Compound	Case	Functional	Remark	ΔE<sub>rxn</sub> (species adsorbed separately) [eV]
surface reaction WBr₅* + SiI₃* ⟶ WBr₄* + SiBrI₃* on the Si-terminated tetragonal WSi₂(112) slab	-	rev-vdW-DF2	this method puts whole depositions too far uphill; the surface itself rearranges; an adsorbate has partly split	-0.29
the reaction CF2* → CF* + F* on Co(0001)	-	r2SCAN+rVV10//rev-vdW-DF2	not checked against measurements	-1.38
HCOOH* → CHOH* + O* on Mo(110) precovered with 5.3 Br/nm²	1.12 nm² cell	optB88-vdW//rev-vdW-DF2	not checked against measurements; the layer rearranges into a higher form than its reference, and a lower one may exist; an adsorbed state may be short-lived	-0.83
SiH<sub>3</sub>F* ⟶ SiH<sub>2</sub>F* + H* at the Si-terminated (011) facet of RhSi (MnP structure type, lattice constants b < a < c)	-	rev-vdW-DF2	not checked against measurements	-0.84
elementary step Al(CH<sub>3</sub>)<sub>3</sub>* + Ti(CH<sub>3</sub>)Cl<sub>3</sub>* → Al(CH<sub>3</sub>)<sub>3</sub>Cl* + Ti(CH<sub>3</sub>)Cl<sub>2</sub>* on the Al-terminated (110) surface of γ-TiAl	-	optB88-vdW//rev-vdW-DF2	this method puts whole depositions too far uphill	0.58
reaction Ru(CH2CHCHCH2)(PhEt)* + O* → Ru(CH2CHCHCH)(PhEt)* + OH* on Ru(0001)	PhEt: ethylbenzene	optB88-vdW//rev-vdW-DF2	this method puts whole depositions too far uphill	-0.16
the reaction CH3CHOH* → CH2CHOH* + H* on Ir(111)	-	optB88-vdW//rev-vdW-DF2	not checked against measurements	-0.14
the reaction CHCHCHCHC* → CCHCHCHC* + H* on Si-terminated hexagonal MoSi2(10-11)	-	RPBE//rev-vdW-DF2	not checked against measurements	0.31